DFT results

## Cu2Rh5Li7B4 in Cmmm
r²SCAN results
crystal density: 5.70 g cm⁻³
crystal binding energy relative to isolated atoms: 4.27 eV/atom
electronic density of states at the Fermi level N(EF): 0.216 per eV per atom

## V2F5 in C2/c
r2SCAN+rVV10 results
volume: 12.2 Å3/atom

## LiNaTe in F-43m
r2SCAN+rVV10 results
crystal density: 3.16 g cm⁻³
decomposition energy (negative if stable): 70 meV atom⁻¹
crystal binding energy relative to isolated atoms: 2.85 eV/atom

## PtLaP in P63/mmc
r²SCAN results
crystal density: 9.52 g cm⁻³
crystal binding energy relative to isolated atoms: 5.88 eV/atom
electronic density of states at the Fermi level N(EF): 0.29 per eV per atom